{"formula": "ordered Ti₃Te₀.₅S₀.₅", "sg": "Amm2", "case": "1 + 1 superlattice", "xc": "r2SCAN", "mass density [g/cm³]": 5.531, "average nearest-neighbor distance [angstrom]": 2.582, "cell parameter a [angstrom]": 8.062, "unit cell dimension b [angstrom]": 3.436, "lattice parameter c [angstrom]": 9.685, "mean nearest-neighbour (NN) distance of sulfur for a coordination number of 9 [angstrom]": 2.576}
{"formula": "TaNbB3", "sg": "C2/m", "case": "2 + 2 superlattice", "xc": "PET-OMat-S (machine-learned potential)", "formation energy from the elements [eV/atom]": -0.74}
{"formula": "Al₂GaHfTiW", "sg": "P2/m", "case": "2 + 2 superlattice", "xc": "HSE06", "cell volume per atom [Å³ per atom]": 16.7}
{"formula": "ordered Mg₀.₅Zn₀.₅Se", "sg": "Cmmm", "case": "1 + 1 superlattice", "xc": "r2SCAN", "harmonic mean of the directional hole effective masses [m_e]": 0.670}
{"formula": "YLuBiO2", "sg": "Cmmm", "case": "1 + 1 superlattice", "xc": "mBEEF", "n at 193 nm": 1.367, "optical extinction coefficient at a wavelength of 193 nm": 1.326}
{"formula": "ordered K₀.₅Rb₀.₅BrF", "sg": "Cmme", "case": "2 + 2 superlattice", "xc": "PET-MAD-S 1.6+D3(BJ) (machine-learned potential)", "cell volume per atom [Å³ per atom]": 24.8}
{"formula": "Al₅W", "sg": "P6₃22", "xc": "EAM (force field)", "cell volume per atom [Å³ per atom]": 16.9}
{"formula": "MoO₄Ta", "sg": "P2/m", "xc": "HSE06+D3(BJ)", "remark": "doubtful: it includes the strain energy of another functional's geometry", "formation energy from the elements [eV/atom]": -2.13}
{"formula": "Mn5Fe", "sg": "Cmmm", "xc": "MACE-MPA-0 (machine-learned potential)", "bulk elastic modulus [GPa]": 152}
{"formula": "Mo3Rh", "sg": "Pm-3n", "xc": "LDA", "remark": "doubtful: it includes the strain energy of another functional's geometry", "formation energy from the elements [eV/atom]": 0.00}
{"formula": "ordered Ba₀.₅Sr₀.₅At₂", "sg": "P3̄m1", "case": "2 + 2 superlattice", "xc": "HSE06+D3", "calculated band gap Eg [eV]": 3.78}
{"formula": "hexagonal chromium heminitride", "experiment": "band gap 0 eV (metallic, no gap)", "xc": "PBEsol", "calculated band gap Eg [eV]": 0.00}
{"formula": "YSeF", "sg": "C2/m", "xc": "TPSSh", "calculated band gap Eg [eV]": 3.20}
{"formula": "BiCuIn₂Pd", "sg": "P3m1", "xc": "MACE-MPA-0 (machine-learned potential)", "bulk elastic modulus [GPa]": 64}
{"formula": "Co₄CuRhTi₂", "sg": "P4/mmm", "case": "1 + 1 superlattice", "xc": "PBEsol", "cell volume per atom [Å³ per atom]": 11.6}
{"formula": "H₂S₂Sr", "case": "freestanding sheet", "xc": "rVV10", "electron affinity (EA) [eV]": 1.64}
{"formula": "ordered NaSrZn₀.₅Hg₀.₅Bi", "sg": "P4̄m2", "case": "3 + 3 superlattice", "xc": "PBEsol", "formation energy from the elements [eV/atom]": -0.51}
{"formula": "rutile tin(IV) oxide", "experiment": "formation enthalpy -580.7 kJ/mol (tetragonal, 298 K)", "xc": "PBEsol", "formation energy from the elements [eV/atom]": -1.74}
{"formula": "ordered Hf₀.₅Ti₀.₅CoPdIn", "sg": "P4/nmm", "case": "2 + 2 superlattice", "xc": "PET-OMat-S (machine-learned potential)", "formation energy from the elements [eV/atom]": -0.45}
{"formula": "A15 Ta3Ge", "sg": "Pm-3n", "xc": "r2SCAN", "DOS near EF (about ±0.4 eV) [states/eV per atom]": 0.900}
{"formula": "ordered AgAl₀.₅Ga₀.₅S₂", "sg": "P3m1", "case": "2 + 2 superlattice", "xc": "HSE06", "mass density [g/cm³]": 4.896, "average nearest-neighbor distance [angstrom]": 2.429, "cell parameter a [angstrom]": 3.547, "lattice parameter c [angstrom]": 27.43, "mean nearest-neighbour (NN) distance of aluminum for a coordination number of 6 [angstrom]": 2.429, "mean nearest-neighbour (NN) distance of gallium for a coordination number of 6 [angstrom]": 2.455}
{"formula": "cubic KCdF3", "sg": "Pm-3m", "xc": "SevenNet-0 (machine-learned potential)", "formation energy from the elements [eV/atom]": -2.42}
{"formula": "ordered Zr₀.₅Ti₀.₅SeHBr", "sg": "R3m", "case": "1 + 1 superlattice", "xc": "r2SCAN+rVV10", "CBM effective mass [m_e]": 1.69}
{"formula": "BaSrCaMgCd2Sb2As2", "sg": "Cm", "case": "1 + 1 superlattice", "xc": "r2SCAN", "cell volume per atom [Å³ per atom]": 28.9}
{"formula": "Co₈Cu₂TaW", "sg": "P4̄m2", "case": "2 + 2 superlattice", "xc": "r2SCAN", "spectral reflectance at 589 nm [%]": 58.95, "n at 589 nm": 3.220, "optical extinction coefficient at a wavelength of 589 nm": 3.683, "n at 193 nm": 0.989, "optical extinction coefficient at a wavelength of 193 nm": 2.195}
{"formula": "Pd3CuAgSb", "sg": "Pmma", "case": "2 + 2 superlattice", "xc": "mBEEF", "DOS near EF (about ±0.4 eV) [states/eV per atom]": 0.399}
{"formula": "ordered NaCuBr₀.₅Cl₀.₅I", "sg": "P3m1", "case": "1 + 1 superlattice", "xc": "PBEsol", "cell volume per atom [Å³ per atom]": 29.1}
{"formula": "CoNiTa₄", "sg": "Cmme", "case": "1 + 1 superlattice", "xc": "PET-OMat-S (machine-learned potential)", "cell volume per atom [Å³ per atom]": 15.6}
{"formula": "Ni₃Ti₂", "sg": "I4/mmm", "xc": "MACE-MPA-0 (machine-learned potential)", "c44 [GPa]": 59.57, "highest zone-center phonon frequency of the computed cell [cm-1]": 227.6, "ν (Hill average)": 0.393}
{"formula": "GaLaSe₂", "sg": "Pmn2₁", "xc": "MS-PBEl", "remark": "doubtful: it includes the strain energy of another functional's geometry", "formation energy from the elements [eV/atom]": -1.38}
{"formula": "Rb2AgAuC4", "sg": "Pmmm", "case": "1 + 1 superlattice", "xc": "PET-OMAD-S (machine-learned potential)", "highest zone-center phonon frequency of the computed cell [cm-1]": 2001}
{"formula": "PdTaV", "sg": "P2₁/m", "case": "2 + 2 superlattice", "xc": "AM05", "DOS near EF (about ±0.4 eV) [states/eV per atom]": 0.920}